First-principles data

[LDA] Mg₂NiPd (Fm3̄m) (remark: without LO-TO splitting): highest phonon wavenumber at q = 0 (without LO–TO splitting) = 318 cm^-1